Compound & Space group & Case & Functional & Remark & Surface energy σ [J m-2] \\
\hline
NbWO4 & P21 & (010) surface & r2SCAN meta-GGA & - & 1.51 \\
LuCuO$_3$(11$\bar{2}$0) surface & P6$_3$cm & - & r²SCAN+U & - & 0.84 \\
W3BC2 & P-6m2 & (10-11) surface & r2SCAN meta-GGA & - & 2.96 \\
GeTc$_2$O$_6$(102) surface & P4$_2$/mnm & - & r2SCAN meta-GGA & - & 1.80 \\
LiGaS$_2$ (lithium gallium sulfide) & Pca2$_1$ & (012) slab & r2SCAN meta-GGA & - & 0.62 \\
Ta$_4$H$_3$(332) surface & I$\bar{4}$3d & - & r2SCAN meta-GGA & - & 2.29 \\
BaIn$_2$BiSb(01$\bar{1}$1) surface & P$\bar{3}$m1 & - & r²SCAN+rVV10 & - & 0.62 \\
MgCdAs8 & P-1 & (111) surface & r²SCAN+rVV10 & - & 0.71 \\
Sr2Ag2BiAs & Pmmn & (110) surface & r²SCAN+rVV10 & - & 0.82 \\
LiNiOF(001) surface & Pmmn & - & r²SCAN+U & - & 0.57 \\
Na7TaO6 & R3 & (01-12) surface & r2SCAN meta-GGA & perhaps lowered by a distortion & 0.72 \\
MgZn$_3$O$_4$(110) surface & I$\bar{4}$2m & - & r2SCAN meta-GGA & - & 1.25 \\